Compound, Space group, Case, Functional, Remark, Result
Sc2YN3, "Immm, orthorhombic", -, PBE0, -, theoretical Eg 1.65 eV
Al3NP2, "P3m1, trigonal", on the lattice of Ga3NP2, PBE0, -, theoretical Eg 1.61 eV
CoPdNi2Si8, "Cm, monoclinic", at 6 GPa, DFT-PBEsol, -, "near-Fermi-level density of states (DOS, window half-width ≈ 0.4 eV) 0.202 states/eV per atom"
PbZnSSe, "Pmm2, orthorhombic", -, DFT (LDA), without LO-TO splitting, ω_max(Γ) 281 1/cm
Sn3GeSSe7, -, "sheet, +1% biaxial strain in its plane", HSE06+D3(BJ), doubtful, electron affinity (EA) 5.31 eV
SrRuS3, "Imma, orthorhombic", -, DFT-PBEsol, -, enthalpy of formation -0.84 eV per atom
In2Pd3Ge, "R-3m, rhombohedral", on the lattice of Ca2Pd3Ge, DFT-PBE, -, mean distance to the closest neighbouring atom 2.765 Å; average distance from the In site to its 16 nearest neighbors 3.244 Å
Pb2Al, "I4/mmm, tetragonal", -, DFT-PBE, -, "near-Fermi-level density of states (DOS, window half-width ≈ 0.2 eV) 0.628 states/eV per atom"